First-principles data

DFT-r2SCAN run on orthorhombic NbSBr [Imm2, #44] finished: formation energy = -1.26 eV/atom
DFT-r2SCAN run on scheelite-type CaZnF4 finished: formation energy = -3.40 eV/atom